We ran PET-MAD-S 1.6 (machine-learned potential) on Zn$_2$Si (space group Fm-3m) and found that its longitudinal speed of sound in a polycrystal is 4.529 km/s, its transverse speed of sound in a polycrystal is 2.207 km/s and its elastic Debye temperature is 287.8 K.

We ran GGA-PBEsol on ScTaB$_4$ (space group Immm) and found that its longitudinal speed of sound in a polycrystal is 8.693 km/s, its transverse speed of sound in a polycrystal is 5.670 km/s and its elastic Debye temperature is 882.8 K.

When HfZr2S6 (space group C2/m) is calculated with GGA-PBEsol, the longitudinal speed of sound in a polycrystal is 4.454 km/s, the transverse speed of sound in a polycrystal is 2.637 km/s and the elastic Debye temperature is 310.4 K.

When MgTiCu$_4$ (space group F-43m) is calculated with PET-MAD-S 1.6 (machine-learned potential), the longitudinal speed of sound in a polycrystal is 5.359 km/s, the transverse speed of sound in a polycrystal is 2.859 km/s and the elastic Debye temperature is 399.7 K.

We ran GGA-PBEsol on MgMnCu$_4$Si$_2$S$_8$ (space group Pm) and found that its longitudinal speed of sound in a polycrystal is 5.760 km/s, its transverse speed of sound in a polycrystal is 2.794 km/s and its elastic Debye temperature is 356.5 K.

We ran r²SCAN on Pd$_4$SO$_3$ (space group I-42m) and found that its longitudinal speed of sound in a polycrystal is 5.106 km/s, its transverse speed of sound in a polycrystal is 2.007 km/s and its elastic Debye temperature is 281.4 K.

When Rb$_4$HCl$_3$ (space group Pm-3m) is calculated with r²SCAN, the longitudinal speed of sound in a polycrystal is 3.183 km/s, the transverse speed of sound in a polycrystal is 1.769 km/s and the elastic Debye temperature is 179.4 K.

When LiHfPdGa (space group F-43m) is calculated with PET-OMAD-S+D3(BJ) (machine-learned potential), the longitudinal speed of sound in a polycrystal is 4.460 km/s, the transverse speed of sound in a polycrystal is 2.268 km/s and the elastic Debye temperature is 309.4 K.

We ran GGA-PBEsol on Sc3Ir3Co3Al2In (space group Imm2) and found that its longitudinal speed of sound in a polycrystal is 5.451 km/s, its transverse speed of sound in a polycrystal is 3.002 km/s and its elastic Debye temperature is 409.5 K.

We ran GGA-PBEsol on Cs$_2$Rb$_2$BeAsP (space group R3m) and found that its longitudinal speed of sound in a polycrystal is 2.628 km/s, its transverse speed of sound in a polycrystal is 1.343 km/s and its elastic Debye temperature is 132.9 K.

We ran GGA-PBEsol on half-Heusler HfIrBi (space group F-43m) and found that its longitudinal speed of sound in a polycrystal is 3.944 km/s, its transverse speed of sound in a polycrystal is 2.009 km/s and its elastic Debye temperature is 240.3 K.

We ran GGA-PBEsol on Sc6Bi4SeS (space group C2/m) and found that its longitudinal speed of sound in a polycrystal is 4.159 km/s, its transverse speed of sound in a polycrystal is 2.317 km/s and its elastic Debye temperature is 268.1 K.

We ran r²SCAN on gallium phosphide (space group P4$_2$/mnm) and found that its longitudinal speed of sound in a polycrystal is 5.937 km/s, its transverse speed of sound in a polycrystal is 3.284 km/s and its elastic Debye temperature is 392.8 K. Experimentally, GaP (F-43m) has a longitudinal speed of sound of 6.32 km/s (298 K), a transverse speed of sound of 3.75 km/s and a Debye temperature of 446 K (300 K).

We ran MACE-MPA-0 (machine-learned potential) on Ca$_4$Ni (space group Pm-3m) and found that its longitudinal speed of sound in a polycrystal is 4.428 km/s, its transverse speed of sound in a polycrystal is 2.516 km/s and its elastic Debye temperature is 254.2 K.

We ran GGA-PBEsol on Ta$_2$TiW$_3$ (space group Cmmm) and found that its longitudinal speed of sound in a polycrystal is 4.564 km/s, its transverse speed of sound in a polycrystal is 2.131 km/s and its elastic Debye temperature is 282.2 K.

We ran r²SCAN on Ru3RhAu4 (space group C222) and found that its longitudinal speed of sound in a polycrystal is 4.491 km/s, its transverse speed of sound in a polycrystal is 2.105 km/s and its elastic Debye temperature is 283.8 K.

When Al2Ga2Sb3P (space group Cmm2) is calculated with GGA-PBEsol, the longitudinal speed of sound in a polycrystal is 4.715 km/s, the transverse speed of sound in a polycrystal is 2.675 km/s and the elastic Debye temperature is 297.1 K.

When CrMn$_2$Ru (space group Fm-3m) is calculated with MACE-MPA-0 (machine-learned potential), the longitudinal speed of sound in a polycrystal is 5.396 km/s, the transverse speed of sound in a polycrystal is 2.790 km/s and the elastic Debye temperature is 393.9 K.

When LaScNiCu (space group Amm2) is calculated with GGA-PBEsol, the longitudinal speed of sound in a polycrystal is 3.881 km/s, the transverse speed of sound in a polycrystal is 1.919 km/s and the elastic Debye temperature is 237.5 K.

When Mg2ZnCdSe4 (space group Cm) is calculated with GGA-PBEsol, the longitudinal speed of sound in a polycrystal is 4.135 km/s, the transverse speed of sound in a polycrystal is 1.985 km/s and the elastic Debye temperature is 225.4 K.

When KNa$_2$Bi (space group Fm-3m) is calculated with LDA, the longitudinal speed of sound in a polycrystal is 3.046 km/s, the transverse speed of sound in a polycrystal is 1.818 km/s and the elastic Debye temperature is 197.0 K.

When TaTiRh$_4$Al$_6$ (space group I4/mmm) is calculated with GGA-PBEsol, the longitudinal speed of sound in a polycrystal is 6.274 km/s, the transverse speed of sound in a polycrystal is 3.515 km/s and the elastic Debye temperature is 482.1 K.

When Zn4As2IBr (space group I-4) is calculated with GGA-PBEsol, the longitudinal speed of sound in a polycrystal is 3.570 km/s, the transverse speed of sound in a polycrystal is 1.835 km/s and the elastic Debye temperature is 207.8 K.

When MgPtAs (space group F-43m) is calculated with PET-OMat-S (machine-learned potential), the longitudinal speed of sound in a polycrystal is 3.736 km/s, the transverse speed of sound in a polycrystal is 1.509 km/s and the elastic Debye temperature is 190.1 K.